## FeNi₂Au (space group Immm)
r2SCAN meta-GGA results
volume per atom: 12.8 Å³/atom